Compound  Space group  Case  Method  Remark  Enthalpy of formation [eV/atom]
cubic Fe3Ta  Fm-3m  -  OFR2  -  -0.10
orthorhombic In2Y3N5  Immm  -  DFT-LDA  doubtful: it includes the strain energy of another functional's geometry  -1.44
rhombohedral SbGaCl6  R-3  -  GGA-PBEsol  -  -0.96
monoclinic Mo5Ta2  C2/m  -  r²SCAN-L  doubtful: it includes the strain energy of another functional's geometry  -0.14
RbYIn2Cl6  R3  -  SevenNet-l3i5 (machine-learned potential)  -  -1.70
orthorhombic BiCdIn  Pnma  -  GGA-PBEsol  -  0.06
orthorhombic Ga4InP2As3  Imm2  -  SCAN  -  -0.37
triclinic VN4  P-1  -  r²SCAN+D3(BJ)  not the ground state  0.12
tetragonal Pd4W3V5  I4mm  I4mm ordered phase, 33% dissimilar pairs  GGA-PBEsol  -  -0.08
tetragonal AuAg3Ti4Zr4  I4mm  -  GGA-PBEsol  -  -0.16
triclinic PtNbS2TeSe  P1  P1 ordered phase, 60% dissimilar pairs  PET-OMAD-S (machine-learned potential)  doubtful: it includes the strain energy of another functional's geometry  -0.59
monoclinic Gd3SbO3  C2/m  -  GGA-PBEsol  not the ground state  -2.88